Calculated properties

## VBa2O4 (space group I4/mmm)
HSE results
lowest q = 0 optical phonon frequency ν_opt (minus sign if imaginary): -103.5 cm-1